Computed values

GGA-PBEsol run on CaCu2SeS (C2/m) (remark: doubtful) finished: average ε∞ = 9.437, mean long-wavelength refractive index = 3.072
HSE06 run on NiPtAg2O4 (P2/m), +3% uniaxial strain along [010], other dimensions held finished: mean nearest-neighbour distance = 2.013 Å, d_min(Ni–first shell) = 1.916 Å, largest Ni–ligand distance in the first coordination shell = 1.916 Å
r²SCAN run on Ga₅PAsSb₃ (R3m, No. 160) finished: volumetric mass density = 5.264 g/cm^3, mean nearest-neighbour distance = 2.506 Å, cell parameter a = 4.181 Å, average of the 4 shortest interatomic distances from the Ga site = 2.563 Å
HSE06 run on B₃AlP₃Sb (Cm, No. 8) finished: volumetric mass density = 3.755 g/cm^3, mean nearest-neighbour distance = 2.037 Å, cell parameter a = 11.68 Å, b = 3.456 Å, unit-cell parameter c = 6.092 Å, conventional-cell β = 99.55 deg